Within PBEsol, a foreign Au atom on the (111) crystal face of Ni (Fm-3m) (unreconstructed vicinal (557), A-type steps, 12.0 Å terraces, Au substituting for a step-edge Ni atom, one per 7.3 Å of step length) is found to have a height h above the ideal (unrelaxed) step edge of 0.17 Å, a lateral distance from the unrelaxed step edge (positive towards the lower terrace) of 0.09 Å and a shortest Au-Ni interatomic distance of 2.52 Å. A Ga antisite on the As site in CuAu-I ordered In0.5Ga0.5As (P-4m2) (ordered alloy, lowest-energy configuration for each charge state) was studied in HSE06 (remark: not checked against measurements), where its minimum eigenvalue of the elastic dipole tensor P(q = -1), electron chemical potential at the VBM (positive for a defect that expands the host) equals -3.8 eV, its elastic dipole P_mid (intermediate eigenvalue, positive for outward expansion of the crystal), charge -1, EF = VBM equals 3.4 eV and its largest elastic dipole eigenvalue at charge -1, Fermi energy at the valence-band maximum (positive if the lattice expands) equals 5.6 eV. Within LAK on r2SCAN geometries, an O atom (neighbours Ga at 1.80 Å (which has 5 O), Zn at 1.94 Å (4 O), Zn at 1.95 Å (4 O); H at 2.22 Å; 2.22 Å from the defect) at interstitial H (charge 0; as H on metal; nearest metals Zn at 2.0 Å, Zn at 2.1 Å, Ga at 2.8 Å, Zn at 2.9 Å and Ga at 3.0 Å) in amorphous In-Ga-Zn-O (In:Ga:Zn = 2:2:1) (remark: a learned potential made the glass; this form is never the stable one in HSE06) is found to have a s contribution to the local spin moment in the PAW sphere of 0.005 electrons and a p-electron spin moment of the atom within its PAW sphere of 0.110 electrons. WGe2 (Pnma) (r2SCAN structure, axes b < a < c) was studied in PBEsol, where its a-axis ρ₀λ figure of merit in the constant-mean-free-path approximation equals 75.1 ×10⁻¹⁶ Ω m², its ρ₀λ product along b (constant mean free path approximation) equals 46.3 ×10⁻¹⁶ Ω m², its ρλ along the c axis at constant λ equals 69.2 ×10⁻¹⁶ Ω m² and its constant-mean-free-path ρλ (harmonic mean over the three principal axes) equals 60.8 ×10⁻¹⁶ Ω m². A Zr atom (bonded to 4 Cl, and to 2 O of the surface) of intact adsorbed ZrCl4 on amorphous InGaZnO4 with 6.9 OH per nm² (coverage 0.86 per nm²) was studied in r2SCAN on r2SCAN+rVV10 geometries (remark: one small patch, and a learned potential made the glass; the surface is metastable, as it has a lower form; a bond of the surface opens), where its ground-state QTAIM charge of Zr equals 2.51 e, its Bader charge on Zr in the core-hole state, including the charge of the hole equals 2.46 e and its adsorbate Bader electron gain in the core-hole state (overstates charge transfer) equals 0.41. Within r2SCAN, Mg-substituted polar orthorhombic HfO2 with Mg on 6.25% of cation sites and 3.12% of the O sites vacant to compensate it (fully relaxed, single Hf30Mg2O62 SQS) (remark: not checked against measurements) is found to have a bulk modulus (Voigt–Reuss–Hill average) of 211 GPa and a GH of 103 GPa. Within ωB97M-V//r2SCAN+rVV10, the reaction GaCl* + F* + SiCl4(g) → GaCl2* + SiFCl3(g) at a top Ga atom (originally bonded to 5 F) on fivefold site of GaF3(01-12) (2.01 nm² surface cell) (remark: not checked against measurements; a state may be metastable) is found to have a reaction energy of ligand uptake of -0.28 eV. Within one-shot HSE06 on r2SCAN+rVV10 orbitals and geometries, a free-standing (0001) film of 5 cation layers cut from layered hexagonal (P63/mmc) ZnO (orientation given in the axes of a 3.4 × 3.4 × 4.4 Å cell, both faces clean) (remark: this method missed its lab check; the k-mesh can miss a band edge) is found to have a depth of the bulk valence band maximum below the average of the two surface vacuum levels of 6.69 eV. aqueous Nb–N bond cleavage by H2O2 (O–O bond intact) in the NbO(OH)2-NHNbO(OH)2 cluster model of an oxidized niobium nitride surface (pathway with the entering group first bound to the metal, at 1 M etchant with 3 more explicit waters) was studied in ωB97M-V/SMD//B3LYP-D4 (remark: this method missed its lab check; includes the metal's uptake of water; the metal may hold too few waters; forms with a further bridge, which can be much lower, were left out), where its Gibbs energy change ΔG for forming the prereaction complex from the separated reactants at 25 °C equals -50.4 kJ mol⁻¹, its G(TS1) − G(separated reactants) for Nb–O formation at 25 °C equals -47.2 kJ mol⁻¹, its Gibbs free energy at 25 °C of intermediate Int1 (after the metal binds a new ligand other than water, before bond cleavage) referenced to the infinitely separated reactants equals -58.7 kJ mol⁻¹, its ΔG(IM2) relative to isolated reactants (bond unbroken, new metal-bound group other than H₂O, T = 25 °C) equals -39.6 kJ mol⁻¹ and its free energy of the product complex with respect to the isolated reactants at 25 °C equals -139.8 kJ mol⁻¹. Within r2SCAN+rVV10, wurtzite BeO containing 4.17 at.% magnesium relative to total cations (fully relaxed, single Be46Mg2O48 SQS) (remark: not checked against measurements) is found to have a static k value perpendicular to the c-axis at fixed strain of 6.82, a static dielectric constant along c at fixed strain of 7.64, a basal-plane high-frequency permittivity ε∞,11, 3 ∥ c of 2.95 and an electronic contribution-only relative permittivity ε∞,33, 3 ∥ c of 3.00. The reaction Ge (second layer) + Si (top layer) → Ge (top layer) + Si (second layer) (direct exchange between the top two layers; the two bonded atoms swap places directly, with no adatom or vacancy to help) on H-covered Si(001)-2×1, strained by +3.0% in its plane (2.51 nm² surface cell) was studied in r2SCAN+rVV10 (remark: not checked against measurements), where its energy barrier equals 3.64 eV and its energy barrier of the reverse step equals 3.51 eV. Within r2SCAN, interstitial H in amorphous In-Ga-Zn oxide (In:Ga:Zn = 2:3:1) (charge -1, with H bonded to Ga at 1.56 Å, and 2.25 Å from the nearest O) (remark: a learned potential made the glass; this method's wavenumbers just missed their lab check) is found to have a highest harmonic vibrational frequency of H of 1957 cm⁻¹ and a q_Bader(H) of -0.43 e. Within PBEsol on HSE06 geometries, a regular Si-Si bond with added F (charge 0; spin moment 1 μB; 0.5 Å into the Si from the interface; nearest its centre are Si at 0.6 Å, O at 1.2 Å and O at 1.9 Å) in a stack of SiO2 on Si(001) (model 3) (remark: atoms' shifts narrowly missed their lab check; one small model of the interface; the passivant doesn't stay bonded at the defect; the named bond stays whole, and another breaks) is found to have a defect-induced Si 2p XPS binding energy shift in the initial-state approximation, averaged over the 2 atoms forming the lower-valued of 2 sets located 4.4 Å from the center of the defect of 0.01 eV, an initial-state Si 2p core-level shift (CLS) in binding energy due to the defect for a single atom at 4.4 Å from its centre (higher in value of 2 inequivalent sites there) of 0.06 eV, a defect-induced initial-state O 1s CLS of a single atom at 5.2 Å from the centre of the defect of 0.30 eV, a defect-induced initial-state O 1s CLS of a single atom at 5.3 Å from the centre of the defect of -0.13 eV, a defect-induced initial-state O 1s CLS of a single atom at 5.5 Å from the centre of the defect of -0.03 eV and a defect-induced initial-state Si 2p CLS of a single atom at 6.1 Å from the centre of the defect of 0.11 eV. Within r2SCAN on r2SCAN+rVV10 geometries, the reaction Si-O + HF → Si-F + H-O of one molecule with one Si-O bond in SiO2 (amorphous, Si:OH = 6:1, model formula Si36O75H6) (typical-bond average, N = 3) (remark: barely checked against measurements; the glass is a bond-switching model; probably about 0.2 eV too low, to judge by coupled cluster on molecules; at some sites the attacked bond doesn't fully break) is found to have an energy of the transition state with respect to the separated reactants (free molecule and glass) of 1.05 eV and an activation barrier ΔE‡ referenced to the molecule's most stable precursor state at the bond of 1.13 eV. Within vdW-DF2, AlMe2Cl on clean Nb(110) (undissociated, 0.81 molecules/nm²) (remark: the same calculation in r2SCAN+rVV10 missed its lab check; counts from the monomer, though the vapour can be largely dimers; at best metastable, as a reacted form is lower in r2SCAN+rVV10) is found to have an Ead (negative values indicate attraction to the surface) of -1.25 eV. Within r2SCAN+rVV10, one Cr atom on a free-standing GaSe monolayer missing one Se atom from its upper face (remark: this method missed its lab check; the highest hop lies on one face, not in the crossing) is found to have a transition-state energy for penetration relative to the free atom of -0.99 eV, an energy of the penetration transition state referenced to bulk Cr of 2.76 eV and an energy change from an adatom on the pristine sheet to the transition state for crossing the sheet of -0.11 eV. Within r2SCAN with half a core hole, an O atom (neighbours Ga at 1.82 Å (which has 4 O), Zn at 1.92 Å (4 O), Zn at 1.93 Å (4 O)) in amorphous In-Ga-Zn-O (In:Ga:Zn = 1:2:1) (lower-energy rearrangement of defect-free quenched sample 2, with a broadening of 1 eV, photon energies calibrated to the peak measured for ZnO) (remark: not checked against measurements; a learned potential made the glass) is found to have an O K-edge σ_abs at peak 1 of 4 of 1.15 Mb, an O K-edge XAS peak cross-section (peak 2 of 4) of 1.11 Mb, an O K-edge absorption cross section at the 3rd of 4 peaks of 0.62 Mb and an absolute height of the 4th of 4 oxygen K-edge XAS peaks of 0.57 Mb. The etch step (*Si)(*SiF)2SiF + H2O(g) + H2O(g) → (*Si)(*SiF)2Si(OH) + HF(g) + H2O(g) (H2O replacing F, with a second H2O as the proton's relay) on slab of Si(110) whose top-layer atoms are each capped with one F (1.25 nm² surface cell) was studied in transition-state theory on HSE06-D3(BJ)//r2SCAN+rVV10 (remark: r2SCAN+rVV10 missed its lab check on barriers; a higher saddle may lie on the way; the products lie above the transition state), where its log10(k/s⁻¹) for barrier crossing from the adsorbed state at 25 °C equals -2.3, its log10(k/s⁻¹) for barrier crossing from the adsorbed state at 250 °C equals 3.7 and its log10(k/s⁻¹) for barrier crossing from the adsorbed state at 600 °C equals 6.9. the aqueous cleavage of the Si-O bond of SiF3-OSiH3 (a cluster model of SiO2) by H2PO4⁻ (3 further explicit waters, etchant at 1 mol/L, associative path) was studied in LC-ωPBE-D3(BJ)/SMD//B3LYP-D4 (remark: this method missed its lab check; the change with temperature is unreliable), where its common logarithm of the transition-state theory (TST) rate per bond per second in 1 molar etchant at 80 °C equals 7.8 and its common logarithm of the transition-state theory (TST) rate per bond per second in 1 molar etchant at 160 °C equals 7.1. Within DD-RSH-CAM, S on O's site in YAG (Y3Al5O12) (Ia-3d) is found to have a shortest S–Al separation, defect charge 0 of 2.11 Å and an off-center displacement of S (charge state 0) of 0.23 Å. Within r2SCAN+rVV10, the (001) surface of non-polar orthorhombic (Pbcn) HfO2 (with water at a chemical potential of -1.0 eV from a free molecule's energy at 0 K, lowest termination found) (remark: this method missed its lab check) is found to have a surface energy of 0.93 J/m². Within B2GP-PLYP-D3(BJ)//ωB97X-D3(BJ), gaseous Al(NH3) (name: amminealuminium) (remark: not checked against measurements) is found to have an anion VDE (anion is a weakly bound complex of fragments) of 0.46 eV. GeO2 in the anatase structure (fully optimized at 0 GPa, space group I41/amd, anatase prototype axes, a ≤ b) was studied in PBEsol on r2SCAN+rVV10 geometries (remark: this method missed its lab check), where its optical dielectric constant along the a axis equals 3.97, its high-frequency dielectric constant along b equals 3.97 and its electronic (ion-clamped) permittivity along c equals 4.02. Within ωB97X-D3(BJ), gaseous CoHCl2⁺ (quartet, rearranged, cation of: dichlorohydridocobalt) is found to have a harmonic vibrational frequency of mode 1 of 6 (ascending order) of 37 cm⁻¹, a harmonic vibrational frequency of mode 2 of 6 (ascending order) of 72 cm⁻¹, a harmonic vibrational frequency of mode 3 of 6 (ascending order) of 252 cm⁻¹, a harmonic vibrational frequency of mode 4 of 6 (ascending order) of 509 cm⁻¹, a harmonic vibrational frequency of mode 5 of 6 (ascending order) of 591 cm⁻¹ and a harmonic vibrational frequency of mode 6 of 6 (ascending order) of 2891 cm⁻¹.